[rev-vdW-DF2] Hf(HN(CH3)2)(N(CH3)2)2CpN adsorbed on Hf/N-terminated HfN(100) (remark: the program warned about an electronic state): adsorbate Hf–C bond length = 2.83 Å, longest intra-adsorbate C-C bond length = 1.44 Å